Computed values

crystal	functional	remark	result
single Ga atom on freestanding 1H-MoTe2 monolayer with an Te divacancy formed by removing the top and bottom Te atoms of one column	RPBE on r2SCAN+rVV10 geometries	the same calculation in r2SCAN+rVV10 missed its lab check	ETS (through-sheet penetration, free atom = 0) -1.23 eV; transition-state energy for passing through the sheet, relative to an adatom on the pristine sheet -0.47 eV
one C atom on free-standing monolayer 1H-WSe2 with two Se vacancies, one in each face and as close as they can be	r2SCAN+rVV10	r2SCAN+rVV10 missed the one such barrier measured; bonds of the sheet break open	relative energy ΔE at the permeation TS (vs. free atom) -7.94 eV
one B atom on free-standing monolayer 1H-MoS2 with O in place of one S of the upper face	rev-vdW-DF2 on r2SCAN+rVV10 geometries	r2SCAN+rVV10 missed the one such barrier measured; bonds of the sheet break open; partly strain, at r2SCAN+rVV10's lattice constant	relative energy ΔE at the permeation TS (vs. free atom) -1.53 eV; energy relative to an adatom on the pristine sheet, at the transition state for passing through 1.15 eV
one V atom on a free-standing graphene membrane with a F-terminated nanopore made by removing one six-membered ring, with 6 rim atoms bearing one F each	rev-vdW-DF2 on r2SCAN+rVV10 geometries	the same calculation in r2SCAN+rVV10 missed its lab check	ETS (through-sheet penetration, free atom = 0) -1.28 eV; transition-state energy for passing through the sheet, relative to an adatom on the pristine sheet -0.02 eV